DFT results

Calculations on the Ca_Mg defect in MgNi2O4 [I4_1/amd] (sublattice concentration 1/4) with TASK yield a M_tot per cell of 8 μ_B and a largest atomic spin magnetic moment of 0.886 μ_B. With WC, we obtain for the Co_Fe defect in Fe2TlSe2 [I4/mmm] (sublattice concentration 1/10) a M_tot per cell of 31.05 μ_B and a largest atomic spin magnetic moment of 3.001 μ_B.